Computed values

Q: What does a collision-limit estimate on r²SCAN-D4//PBE0-D3(BJ) give for the gas-phase reaction Cr(CO)5(N2) → Cr(CO)4(N2) + CO (remark: not checked against measurements)?
A: The log10 of an upper bound on the high-pressure rate constant in s⁻¹ (200 °C) is -0.7, the log10 of an upper bound on the high-pressure rate constant in s⁻¹ (300 °C) is 2.7 and the log10 of an upper bound on the high-pressure rate constant in s⁻¹ (400 °C) is 5.1.

Task: estimate the DFT-PBEsol result for La-doped wurtzite AlN with La on 16.7% of cation sites, filling adjacent (0001) planes one after another (supercell of Al40La8N48, σ_ij = 0 for all components).
Answer: longitudinal sound speed along c at open circuit 8.28 km/s

Task: estimate the DFT (r2SCAN) result for Ga1 N1 in #186 (WZ, [10-11] tension, other σ_ij = 0).
Answer: strain energy (at 15% tensile strain) 189.3 meV/atom, strain energy (at 17.5% tensile strain) 248.2 meV/atom and strain energy (at 18.8% tensile strain) 278.4 meV/atom

Q: What does DFT (r2SCAN) give for interstitial Os in Os2Al3 in I4/mmm (remark: not checked against measurements; its lowest form is Os on Al's site plus Al interstitial; a lower path may exist; uses lower magnetic states in which it wasn't relaxed)?
A: The migration volume (along c) is -0.4 Å³, the Vineyard attempt frequency (along c) is 33 THz and the magnitude of the saddle's imaginary frequency (along c) is 1.5 THz.

Task: estimate the r²SCAN+rVV10 result for the clean Ta-terminated θ-TaN(0001) surface with an adsorbed Al_6 cluster (without surface reaction) (remark: this method missed its lab check; the program warned about an electronic state; the slab's magnetism may be an artefact).
Answer: energy of the heaped or upright form less the flat-lying form 1.65 eV

Q: What does r²SCAN on r²SCAN+rVV10 geometries give for a C atom (in C6H15InN; bonded to 3 H and N; one of 2 alike) of reacted (3-dimethylaminopropyl)dimethylindium (split into C6H15InN (on Cu) and CH3 (on Cu)) on clean Cu(111) surface (surface coverage 1.14 nm⁻²) (remark: other products may be lower)?
A: The Bader charge of C (ground state) is 0.33 e, the Bader charge of C (with the core hole, counting its charge) is -0.80 e, the adsorbate's gain of Bader electrons with the core hole (which overstates the charge transfer) is 0.52 and the range of the initial-state C 1s shifts over the like atoms (highest less lowest) is 0.09 eV.

Q: What does ωB97M-V/SMD//B3LYP-D4 give for the aqueous cleavage of the Si-N bond of Si(OH)3-N(SiH3)2 (a cluster model of silicon nitride) by acid hydrolysis with H3O⁺ (3 further explicit waters, etchant at 1 mol/L, associative path) (remark: this method missed its lab check; the change with temperature is unreliable; ωB97M-V's Si-N barriers are far below those from measured etch rates)?
A: The Gibbs energy barrier at 80 °C (largest rise from the reactants or any minimum reached first) is 79.0 kJ/mol, the log10 of the Eyring rate per bond in s⁻¹ (80 °C, 1 mol/L of etchant) is 1.2, the Gibbs energy barrier at 160 °C (largest rise from the reactants or any minimum reached first) is 95.7 kJ/mol and the log10 of the Eyring rate per bond in s⁻¹ (160 °C, 1 mol/L of etchant) is 1.4.

Task: estimate the optB86b-vdW on r²SCAN geometries result for Si migration by the vacancy mechanism in Ti2AlC in P63/mmc (on Al's site, paired with a vacancy of Al) (remark: the same calculation in r2SCAN missed its lab check).
Answer: activation energy of diffusion at a fixed vacancy concentration 0.75 eV

Task: estimate the r²SCAN ΔSCF on r²SCAN+rVV10 geometries result for a surface O atom (bonded to 3 Al; accepting an H bond from O; 2.9 Å below the adsorbate-free surface's top heavy atom) beside intact adsorbed thiophene on OH-terminated amorphous Al2O3 (7.2 OH nm⁻²) (surface coverage 0.90 nm⁻²) (remark: its lab check passed, but had no case like this; one small patch, and a learned potential made the glass; the surface is metastable, as it has a lower form; a bond of the surface opens).
Answer: core-level O 1s binding energy (from the vacuum level of the adsorbate-free surface, calibrated to one measured line) 535.89 eV, core-level O 1s binding-energy shift (relative to the substrate's own line) -0.15 eV, initial-state part of the O 1s shift (relative to the substrate's own line) -0.23 eV and final-state (screening) part of the O 1s shift (relative to the substrate's own line) 0.08 eV

Task: estimate the HSE06 on r²SCAN+rVV10 geometries result for rock salt Al0.67Sc0.33N with compensating vacancies on 4.17% of the cation sites and compensating vacancies on 4.17% of the N sites (zero external stress, random alloy modelled by one Al30Sc16N46 SQS) (remark: this method missed its lab check).
Answer: theoretical band gap (counting any defect levels) 2.5 eV

Q: What does r²SCAN+rVV10//rev-vdW-DF2 give for cyclo[CH(SiI2)CHCHCHCH]* → C5H5* + SiI2* on the Si-terminated PtSi(011) surface (b < a < c) (remark: not checked against measurements)?
A: The reaction energy (each species adsorbed separately) is 0.62 eV.

Q: What does HSE06 on r²SCAN+rVV10 geometries give for Al-doped monoclinic Hf0.5Zr0.5O2 (P21/c) with Al on 6.25% of cation sites and charge-compensating vacancies on 1.56% of O sites (coherent with the (001) plane of the polar phase at +3% biaxial strain, in its own most stable orientation, one SQS supercell (Hf15Zr15Al2O63)) (remark: not checked against measurements)?
A: The theoretical band gap (counting any defect levels) is 5.4 eV.